DFT results

At the PBEsol level, polar orthorhombic (Pca21) HfO2 with Sc on 12.5% of the cation sites and Ta on 12.5% of the cation sites (stress-free, one quasi-random Hf24Sc4Ta4O64 cell, uniform polarization reversal with the polar and spacer layers swapping roles) (remark: the same calculation in r2SCAN+rVV10 missed its lab check; real films switch at far lower fields) shows an intrinsic coercive field from the maximum slope of the switching path, forward of 17.2 MV/cm and an intrinsic Ec from the steepest slope of the path (backward) of 15.0 MV/cm.
At the scalar-relativistic r2SCAN level, an isolated pair of neutral Mo and Os atoms (lowest electronic state found) shows an energy difference ΔE between the second-lowest and lowest electronic configurations found at a separation of 0.8 Å of 0.34 eV, an energy difference ΔE between the second-lowest and lowest electronic configurations found at a separation of 0.9 Å of 0.70 eV, an energy difference ΔE between the second-lowest and lowest electronic configurations found at a separation of 1 Å of 0.51 eV, an energy difference ΔE between the second-lowest and lowest electronic configurations found at a separation of 1.1 Å of 0.20 eV, an energy difference ΔE between the second-lowest and lowest electronic configurations found at a separation of 1.2 Å of 0.01 eV and an energy difference ΔE between the second-lowest and lowest electronic configurations found at a separation of 1.3 Å of 0.32 eV.